Simulation summary

HSE06@PBE predicts that Ba<sub>3</sub>GeO<sub>5</sub> in I4/mcm has a computed energy band gap of 4.6 eV.
BLYP gives MnCoPdNi in Pmm2 a net spin moment of 1.5 μB per atom.
optB88-vdW gives a neutral Li antisite on the Sr site in LiSr<sub>3</sub>SbO<sub>6</sub> in R-3c (pure-element reservoirs, 44-atom supercell) (remark: doubtful: it includes the strain energy of another functional's geometry) a defect formation enthalpy ΔH<sub>f</sub> of 4.8 eV.
rev-vdW-DF2 predicts that a free-standing 2D crystal of orthorhombic tin monoselenide in Pnma (1L) (remark: doubtful) has an orientationally averaged effective hole mass (harmonic average) of 0.125 mₑ.
PBE0@PBE gives the (110) surface of 3C-SiC in F-43m (9.3 Å film, hydrogen-capped) a computed energy band gap of 3.6 eV. Measurements on bulk SiC (β (cubic, 3C), F-43m) find a band gap of 2.3 eV.
DFT-r2SCAN gives gadolinium vanadate (GdVO<sub>4</sub>) in I4<sub>1</sub>/amd a largest single-site spin moment (m<sub>max</sub>) of 6.887 Bohr magnetons.
DFT-PBE predicts that CuBiO<sub>3</sub> in R-3c has a cell volume per atom of 14 Å³/atom.
DFT-PBE gives the (10-10) surface plane of alpha-nickel monosulfide (film thickness 6.0 Å) a surface energy γ of 0.3 J/m^2.